Calculated properties

Formula	Symmetry	Functional	Volume [Å³ per atom]
ordered SnSSe0.5Te0.5	P3m1	HSE06+D3(BJ)	24.3